DFT results

Ni3WTi4 in P4/mmm was studied in SevenNet-l3i5 (machine-learned potential) (remark: doubtful: it relaxed to a cell whose proportions differ from the given one's by over 8%), where its elastic stiffness constant C44 equals 33.74 GPa, its ν (Hill average) equals 0.427, its vL (polycrystal) equals 5.027 km s⁻¹, its vt (polycrystal) equals 1.791 km s⁻¹ and its elastic-constant Debye temperature TD equals 250.2 K.
NiYSiN in P4/nmm was studied in PET-OMAD-S (machine-learned potential), where its elastic stiffness constant C44 equals 89.89 GPa, its ν (Hill average) equals 0.298, its vL (polycrystal) equals 6.542 km s⁻¹, its vt (polycrystal) equals 3.511 km s⁻¹ and its elastic-constant Debye temperature TD equals 492.6 K.